Crystal & System & Method & Remark & Result \\
\hline
bare, unpassivated (0001) surface of the α polymorph of Al$_2$O$_3$ & surface Al atom (bonded to 3 O, and to Br of the adsorbate; 0.2 Å above the adsorbate-free surface's top heavy atom) beside intact adsorbed Br2, areal coverage of 0.73 per square nanometer & r²SCAN ΔSCF on r²SCAN+rVV10 geometries & its lab check passed, but had no case like this; its calibration, in a metal, may not carry over & core-level Al 2p3/2 binding energy (from the vacuum level of the adsorbate-free surface, calibrated to one measured line) 78.86 eV \\
Al(111) (clean surface) & surface Al atom (bonded to 7 Al, and to C of the adsorbate; 0.4 Å above the adsorbate-free surface's top heavy atom) beside intact adsorbed hexafluoroacetylacetone (enol), areal coverage of 0.91 per square nanometer & r²SCAN ΔSCF on r²SCAN+rVV10 geometries & its lab check passed, but had no case like this & core-level Al 2p3/2 binding energy (from the Fermi level, calibrated to one measured line) 72.75 eV; core-level Al 2p3/2 binding-energy shift (relative to the substrate's own line) 0.10 eV; initial-state part of the Al 2p3/2 shift (relative to the substrate's own line) 0.09 eV; final-state (screening) part of the Al 2p3/2 shift (relative to the substrate's own line) 0.01 eV \\